Calculated properties

palladium in place of an ruthenium atom in amorphous Ru46W28N26, mean over sites by r²SCAN (remark: a learned potential made the glass) -> QB(Pd) -0.24 e, Bader atomic volume of Pd 14.7 Å3, on-site magnetic moment of Pd 0 μB, shortest Pd–X distance (X = any atom) 2.15 angstrom
IrSi [Pnma], palladium diffusing interstitially, axes b < a < c by r²SCAN -> QTAIM charge of Pd in the ground-state configuration -0.30 e, magnetic moment of Pd in the lowest-energy state 0 μB, ΔV_rel (ground state) 20.3 Å3, shortest Pd-Si distance in the lowest-energy state 2.44 angstrom, shortest Pd-Ir distance in the lowest-energy state 2.78 angstrom
RuAl [Pm-3m], vacancy-mediated palladium diffusion, starting from Pd on Al's site and a vacancy of Al, whose lowest pair has Pd moved to Ru's site by r²SCAN (remark: a structure wasn't relaxed in its final electronic state) -> Bader atomic charge of palladium in the transition-state configuration -1.30 e, magnetic moment of Pd at the transition state 0 μB, defect relaxation volume in the saddle-point configuration 4.6 Å3, minimum Pd-Al distance at the transition state 2.56 angstrom, minimum Pd-Ru distance at the transition state 2.62 angstrom
an extra Pd atom in amorphous Ti38B25N37, relaxed from the largest voids, mean over sites by r²SCAN (remark: a learned potential made the glass) -> Bader charge of Pd at the transition state of the easiest hop -0.40 e, QTAIM atomic volume of Pd at the saddle point of the hop with the smallest migration barrier 18.3 Å3, Pd magmom at the transition state of the easiest hop 0 μB, NN distance of Pd (saddle point, lowest-barrier hop) 2.13 angstrom
bare Pd(111), surface Pd atom (bonded to H and 9 Pd; level with the adsorbate-free surface's top heavy atom; one of 6 alike) beside reacted SiH3(NiPr2) (split into C6H14NSi (on Pd) and 3 × H (on Pd)), coverage 0.95 per nm² by r2SCAN on r2SCAN+rVV10 geometries (remark: other products may be lower) -> net Bader charge of the palladium atom in the ground state -0.02 e, atoms-in-molecules (AIM) charge on Pd with the core vacancy present and its charge counted 0.18 e, range of initial-state Pd 3d5/2 core-level shifts among like atoms (max − min) 0.11 eV
ScAl [Pm-3m], vacancy-mediated palladium diffusion, on Al's site, paired with a vacancy of Al by r²SCAN -> Bader atomic charge of palladium in the transition-state configuration -1.98 e, magnetic moment of Pd at the transition state 0 μB, defect relaxation volume in the saddle-point configuration 7.5 Å3, minimum Pd-Sc distance at the transition state 2.74 angstrom, minimum Pd-Al distance at the transition state 3.02 angstrom